Simulation summary

Task: estimate the r²SCAN+U result for CuZnCoF6 [C2/c].
Answer: F_vib(50 K) 49 meV/atom, F_vib(100 K) 47 meV/atom, F_vib(200 K) 35 meV/atom, F_vib(298 K) 14 meV/atom, F_vib(600 K) -89 meV/atom and F_vib(1000 K) -283 meV/atom

Task: estimate the DFT-r2SCAN result for Sr2PtInO6 [P2_1/c] (remark: may be too low, without LO-TO splitting).
Answer: frequency of the highest phonon mode 707 cm⁻¹

Task: estimate the HSE06+SOC result for BaAg2ZrS4 [I222].
Answer: σa/τ (undoped, 900 K) 0.00029 ×10¹⁸ per Ω m s, σbb/τ at zero doping and T = 900 K 0.00022 ×10¹⁸ per Ω m s and undoped electrical conductivity over relaxation time along the c axis at 900 K 0.00034 ×10¹⁸ per Ω m s

Q: What does DFT-r2SCAN give for La3WO6(BO3) [P6_3]?
A: The calculated band gap Eg is 3.78 eV.

Task: estimate the HSE06+SOC result for mobile electrons in Ba2Mg3Si4 [C2/m].
Answer: Seebeck coefficient α for a doping density of 1e+18/cm³ at 600 K -13 uV/K, Seebeck coefficient α for a doping density of 1e+19/cm³ at 600 K -13 uV/K, Seebeck coefficient α for a doping density of 1e+20/cm³ at 600 K -21 uV/K and Seebeck coefficient α for a doping density of 1e+21/cm³ at 600 K -53 uV/K

Q: What does DFT-r2SCAN give for TmTaO4 [P2/c] (at 600 K)?
A: The lattice thermal conductivity along the a axis within a single 100 nm grain is 3.0 W/m·K, the lattice thermal conductivity along the b axis within a single 100 nm grain is 2.0 W/m·K and the lattice thermal conductivity κL of an individual 100 nm crystallite along the c axis is 3.1 W/m·K.

Task: estimate the r²SCAN+rVV10 result for Sr3CaS4 [Cmmm] (at 300 K).
Answer: third- to second-order force ratio F3/F2 in percent at classical thermal displacements 17, four-phonon percentage of the total scattering rate of heat-carrying phonons 7 and wave-like tunneling share of κL in percent 1

Q: What does r²SCAN+U and HSE06 give for perovskite Mn2CrSbO6?
A: The low-frequency dielectric constant is 24.2.